Calculations on gaseous V(OMe)2⁻ (triplet, anion of: dimethoxovanadium) with B2GP-PLYP-D3(BJ)//ωB97X-D3(BJ) (remark: the singlet is spin-contaminated, so the true gap is probably about twice this; spin-contaminated) yield an electronic energy of the singlet relative to the triplet of 0.20 eV. With B2GP-PLYP-D3(BJ)//ωB97X-D3(BJ), we obtain for gaseous Ta(OH) (name: hydroxotantalum) (remark: the singlet is spin-contaminated, so the true gap is probably about twice this; spin-contaminated) an electronic energy of the singlet relative to the triplet of 0.29 eV. With r2SCAN-D4//ωB97X-D3(BJ), we obtain for gaseous TaO⁺ (triplet, cation of: tantalum monoxide) (remark: the singlet is spin-contaminated, so the true gap is probably about twice this) an electronic energy of the singlet relative to the triplet of 0.17 eV. Calculations on gaseous Hf(NH3) (name: amminehafnium) with r2SCAN-D4//ωB97X-D3(BJ) (remark: the singlet is spin-contaminated, so the true gap is probably about twice this) yield an electronic energy of the singlet relative to the triplet of 0.22 eV. Calculations on gaseous MoCl2Br2 (name: dibromodichloromolybdenum) with r2SCAN-D4//ωB97X-D3(BJ) (remark: the singlet is spin-contaminated, so the true gap is probably about twice this) yield an electronic energy of the singlet relative to the triplet of 0.41 eV. Calculations on gaseous SbClBr⁻ (triplet, anion of: bromochloroantimony) with B2GP-PLYP-D3(BJ)//ωB97X-D3(BJ) (remark: a ground state's spin is unsure) yield an electronic energy of the singlet relative to the triplet of 0.02 eV. With ωB97M-V//ωB97X-D3(BJ), we obtain for gaseous Mo(NtBu)H2 (name: (tert-butylimido)dihydridomolybdenum) (remark: the singlet is spin-contaminated, so the true gap is probably about twice this) an electronic energy of the singlet relative to the triplet of 0.37 eV. With PBE0-D3(BJ)//ωB97X-D3(BJ), we obtain for gaseous ZrCl(OEt) (name: chloro(ethoxo)zirconium) (remark: the singlet is spin-contaminated, so the true gap may differ much; a ground state's spin is unsure) an electronic energy of the singlet relative to the triplet of 0.12 eV. Calculations on gaseous MoF2(NH2)⁻ (triplet, anion of: amidodifluoromolybdenum) with ωB97M-V//ωB97X-D3(BJ) (remark: the singlet is spin-contaminated, so the true gap is probably about twice this; a ground state's spin is unsure) yield an electronic energy of the singlet relative to the triplet of 0.32 eV. With ωB97M-V//ωB97X-D3(BJ), we obtain for gaseous Mo(NtBu)(NH2)⁺ (triplet, cation of: amido(tert-butylimido)molybdenum) (remark: the singlet is spin-contaminated, so the true gap is probably about twice this) an electronic energy of the singlet relative to the triplet of 0.36 eV. With ωB97M-V//ωB97X-D3(BJ), we obtain for gaseous Mo(NMe2)3⁻ (triplet, anion of: tris(dimethylamido)molybdenum) (remark: the singlet is spin-contaminated, so the true gap is probably about twice this) an electronic energy of the singlet relative to the triplet of 0.42 eV. Calculations on gaseous Ru(OMe)3⁻ (triplet, anion of: trimethoxoruthenium) with PBE0-D3(BJ)//ωB97X-D3(BJ) (remark: a ground state's spin is unsure) yield an electronic energy of the singlet relative to the triplet of 0.11 eV and an electronic energy of the quintet relative to the triplet of 0.26 eV. With r2SCAN-D4//ωB97X-D3(BJ), we obtain for gaseous RhOBr2⁻ (triplet, anion of: dibromooxorhodium) (remark: the singlet is spin-contaminated, so the true gap is probably about twice this) an electronic energy of the singlet relative to the triplet of 0.27 eV. Calculations on gaseous Mo(cod) (name: (1,5-cyclooctadiene)molybdenum) with r2SCAN-D4//ωB97X-D3(BJ) (remark: the singlet is spin-contaminated, so the true gap is probably about twice this) yield an electronic energy of the singlet relative to the triplet of 0.34 eV. With PBE0-D3(BJ)//ωB97X-D3(BJ), we obtain for gaseous TiCl(NMe2)2⁻ (triplet, anion of: chlorobis(dimethylamido)titanium) (remark: the singlet is spin-contaminated, so the true gap may differ much; a ground state's spin is unsure) an electronic energy of the singlet relative to the triplet of 0.25 eV. With r2SCAN-D4//ωB97X-D3(BJ), we obtain for gaseous RhCl4⁻ (triplet, anion of: rhodium tetrachloride) an electronic energy of the singlet relative to the triplet of 0.43 eV. Calculations on gaseous TiCpH2⁻ (triplet, anion of: (cyclopentadienyl)dihydridotitanium) with r2SCAN-D4//ωB97X-D3(BJ) (remark: the singlet is spin-contaminated, so the true gap is probably about twice this) yield an electronic energy of the singlet relative to the triplet of 0.27 eV. With ωB97M-V//ωB97X-D3(BJ), we obtain for gaseous SbOF2⁺ (triplet, cation of: difluorooxoantimony) (remark: a ground state's spin is unsure) an electronic energy of the singlet relative to the triplet of 0.13 eV.